## clean Mo(110) compared with amorphous SiO2 with an OH density of 4.1 nm⁻², initial uptake of MoOF4 after the inhibitor acetylacetone (enol) (100 Pa; a full layer wherever it stays), precursor at 10 Pa
transition-state theory on rev-vdW-DF2//r2SCAN+rVV10 (no better than guessing on published processes) results
remark: this method missed its lab check on sticking probabilities; first steps on ideal surfaces, not a film's selectivity; one patch of a glass that a learned potential made; the limits are for a further step that takes 1 s or no time; the slab has a lower form; this approach missed its lab check on selectivity; uptake on Mo(110) is rough
lower limit of log10 of the uptake rate on Mo(110) over that on SiO2 (250 °C): -12.9
lower limit of log10 of the uptake rate on Mo(110) over that on SiO2 (400 °C): -12.9
lower limit of log10 of the uptake rate on Mo(110) over that on SiO2 (550 °C): -12.8
upper limit of log10 of the uptake rate on Mo(110) over that on SiO2 (250 °C): -6.6
upper limit of log10 of the uptake rate on Mo(110) over that on SiO2 (400 °C): -5.0
upper limit of log10 of the uptake rate on Mo(110) over that on SiO2 (550 °C): -4.0